First-principles data

DFT-r2SCAN gives Sc<sub>2</sub>CuN (I4mm) a ΔH<sub>f</sub> of -1.2 eV atom⁻¹.
DFT-r2SCAN gives ScC (Pnma) a logarithmic moment ω<sub>log</sub> of the Eliashberg spectral function at the r2SCAN level of 36.6 meV, a London magnetic penetration depth of the defect-free crystal from r2SCAN of 127 nm, a clean-limit coherence length (r2SCAN) of 231 nm, a relative width of the superconducting gap distribution on the Fermi surface (r2SCAN functional) of 64 % and an electron–phonon coupling constant times mean square phonon energy in r2SCAN of 804 meV².
DFT-HSE06 gives MgSnVO<sub>3</sub>F<sub>3</sub> (P2<sub>1</sub>/c) a calculated energy gap of 2.9 eV.
DFT-r2SCAN gives PbBi<sub>2</sub>S<sub>4</sub> (R-3m) a calculated smallest direct gap of 1.27 eV.